At the SevenNet-0 (machine-learned potential) level, CoGe<sub>4</sub> (space group P3<sub>1</sub>21) shows a B<sub>0</sub> of 90 GPa.
At the MACE-MPA-0 (machine-learned potential) level, Mg4CdHgTe6 (space group P1) shows a B<sub>0</sub> of 33 GPa.
According to PET-OMAD-S (machine-learned potential), Nb<sub>2</sub>Ta<sub>2</sub>CN (space group P3m1) has a B<sub>0</sub> of 227 GPa.
According to r2SCAN, Al<sub>4</sub>NiAgRu<sub>2</sub> (space group P4mm) has a B<sub>0</sub> of 161 GPa.
According to PBEsol, V<sub>2</sub>TiC<sub>2</sub> (space group Immm) has a B<sub>0</sub> of 217 GPa.
According to SevenNet-0 (machine-learned potential), Ag2CuRu2 (space group I4/mmm) has a B<sub>0</sub> of 130 GPa.
According to MACE-MPA-0 (machine-learned potential), Cu<sub>2</sub>PtSc<sub>3</sub> (space group P4/mmm) has a B<sub>0</sub> of 95 GPa.
At the PET-OMAD-S (machine-learned potential) level, PdK<sub>2</sub>S<sub>2</sub> (space group Pbam) shows a B<sub>0</sub> of 34 GPa.
At the PET-OMat-S (machine-learned potential) level, YFeB (space group P4/nmm) shows a B<sub>0</sub> of 69 GPa.
At the HSE06 level, ordered W<sub>1.5</sub>Mo<sub>1.5</sub>Ni (space group P4mm) shows a B<sub>0</sub> of 280 GPa.
At the PBEsol level, Na<sub>2</sub>CsAsO<sub>4</sub> (space group I-42m) shows a B<sub>0</sub> of 44 GPa.
According to PBEsol, InAgSe<sub>2</sub> (space group R-3m) has a B<sub>0</sub> of 74 GPa. In experiments on InAgSe2 (chalcopyrite, I-42d), the bulk modulus is 42 GPa.
According to PET-OMat-S (machine-learned potential), CrCsSe<sub>2</sub> (space group R-3m) has a B<sub>0</sub> of 40 GPa.
At the MACE-MPA-0 (machine-learned potential) level, Ni<sub>7</sub>Ge<sub>2</sub>Si<sub>2</sub> (space group P3m1) shows a B<sub>0</sub> of 163 GPa.
At the SevenNet-l3i5 (machine-learned potential) level, Cd<sub>3</sub>MgS<sub>2</sub>Se<sub>2</sub> (space group R-3m) shows a B<sub>0</sub> of 68 GPa.
According to PET-MAD-S 1.6 (machine-learned potential), AlV<sub>7</sub>N<sub>2</sub> (space group Fm-3m) has a B<sub>0</sub> of 208 GPa.